Computed values

Cd2OTe in No. 122
functional: HSE06 + spin-orbit coupling
undoped conductivity over relaxation time (a, 300 K): 0.00088 ×10¹⁸ per Ω m s
undoped conductivity over relaxation time (a, 600 K): 0.13 ×10¹⁸ per Ω m s
undoped conductivity over relaxation time (a, 900 K): 0.82 ×10¹⁸ per Ω m s
undoped conductivity over relaxation time (c, 300 K): 0.0013 ×10¹⁸ per Ω m s
undoped conductivity over relaxation time (c, 600 K): 0.18 ×10¹⁸ per Ω m s
undoped conductivity over relaxation time (c, 900 K): 1.1 ×10¹⁸ per Ω m s

Ba5Cd2O2Sb4 in No. 12
functional: r²SCAN + spin-orbit coupling
remark: The undoped crystal's own electrons and holes change the coefficient by 10 μV/K or more up to 10¹⁸ per cm³ at 300 K, up to 10²⁰ at 600 K and up to 10²⁰ at 900 K, and the second set's often at heavier doping and lower temperature too. Those values, of which some even have their sign reversed, hang on the gap, and on giving electrons and holes the same relaxation time. r2SCAN usually makes a gap too narrow. HSE06 gives these bands a gap of 0.37 eV
undoped conductivity over relaxation time (300 K): 0.14 ×10¹⁸ per Ω m s
undoped conductivity over relaxation time (600 K): 1.4 ×10¹⁸ per Ω m s
undoped conductivity over relaxation time (900 K): 3.7 ×10¹⁸ per Ω m s